{"compound": "isolated system of one neutral neon atom and one neutral gallium atom", "system": "lowest state found, referenced to the free atoms", "method": "scalar-relativistic PBE0", "remark": "not checked against measurements", "interaction energy (1.6 Å apart) [eV]": 3.490, "interaction energy (1.8 Å apart) [eV]": 1.709, "interaction energy (2 Å apart) [eV]": 0.863, "interaction energy (2.2 Å apart) [eV]": 0.435, "interaction energy (2.4 Å apart) [eV]": 0.213, "interaction energy (2.6 Å apart) [eV]": 0.099}
{"compound": "isolated system of one neutral nickel atom and one neutral rhenium atom", "system": "lowest state found, referenced to the free atoms", "method": "scalar-relativistic Hartree-Fock", "remark": "not checked against measurements", "interaction energy (0.8 Å apart) [eV]": 408.3, "interaction energy (0.9 Å apart) [eV]": 238.6}
{"compound": "an isolated pair of neutral Be and Na atoms", "system": "lowest electronic state found, relative to the separate atoms", "method": "scalar-relativistic ωB97M-V", "remark": "not checked against measurements", "interaction energy (2 Å apart) [eV]": 1.118, "interaction energy (2.2 Å apart) [eV]": 0.479, "interaction energy (2.4 Å apart) [eV]": 0.130, "interaction energy (2.6 Å apart) [eV]": -0.042}
{"compound": "isolated system of one neutral aluminum atom and one neutral potassium atom", "system": "lowest state found, referenced to the free atoms", "method": "scalar-relativistic CCSD(T)", "remark": "not checked against measurements", "interaction energy (0.125 Å apart) [eV]": 12270.8, "interaction energy (0.15 Å apart) [eV]": 8950.5, "interaction energy (0.2 Å apart) [eV]": 5163.8, "interaction energy (0.25 Å apart) [eV]": 3244.3, "interaction energy (0.3 Å apart) [eV]": 2198.7, "interaction energy (0.35 Å apart) [eV]": 1589.6}